Calculated properties

| crystal | symmetry | system | method | result |
|---|---|---|---|---|
| ScTiN₂ | R-3m | - | r²SCAN | lowest principal value of ρe-ph at 300 K from r2SCAN with any correction for spin-orbit interaction 14.39 uOhm cm |
| Zr₂GaN | P6₃/mmc | - | r²SCAN | lowest principal value of ρe-ph at 300 K from r2SCAN with any correction for spin-orbit interaction 27.91 uOhm cm |
| Sc₃MgRh₄ | Im-3m | spin-orbit: if heavy | r²SCAN | lowest principal value of ρe-ph at 300 K from r2SCAN with any correction for spin-orbit interaction 4.99 uOhm cm; maximum-to-minimum directional resistivity ratio from r2SCAN with any spin-orbit coupling correction 1.00; Ziman resistivity ρe-ph at T = 77 K (r²SCAN plus SOC correction, if any) 0.71 uOhm cm; d ln ρe-ph/dT at T = 300 K (r2SCAN, SOC-corrected where applicable) 0.371 % per K; r2SCAN Drude scattering time τ of electrons at 300 K, including any SOC correction 38.2 fs; plasma frequency ωp (r²SCAN, with any spin-orbit correction) 5.07 eV |
| YPdZn | Pnma | - | r²SCAN | lowest principal value of ρe-ph at 300 K from r2SCAN with any correction for spin-orbit interaction 18.11 uOhm cm |
| LaYIn₆ | P4/mmm | - | r²SCAN | lowest principal value of ρe-ph at 300 K from r2SCAN with any correction for spin-orbit interaction 16.92 uOhm cm; phonon-limited mass resistivity at 300 K 125.5 μΩ cm g/cm³ |
| SrAg₁₂ | I4/mmm | - | r²SCAN | lowest principal value of ρe-ph at 300 K from r2SCAN with any correction for spin-orbit interaction 7.16 uOhm cm |
| LaMg6In6 | Immm | - | r²SCAN | lowest principal value of ρe-ph at 300 K from r2SCAN with any correction for spin-orbit interaction 20.52 uOhm cm; phonon-limited mass resistivity at 300 K 125.3 μΩ cm g/cm³ |
| Sr2Pd2Cd | Immm | spin-orbit: if heavy | r²SCAN | lowest principal value of ρe-ph at 300 K from r2SCAN with any correction for spin-orbit interaction 8.71 uOhm cm; maximum-to-minimum directional resistivity ratio from r2SCAN with any spin-orbit coupling correction 1.84; Ziman resistivity ρe-ph at T = 77 K (r²SCAN plus SOC correction, if any) 2.43 uOhm cm; d ln ρe-ph/dT at T = 300 K (r2SCAN, SOC-corrected where applicable) 0.344 % per K; Drude scattering time τ at 300 K 19.1 fs; r2SCAN plasma frequency 4.69 eV |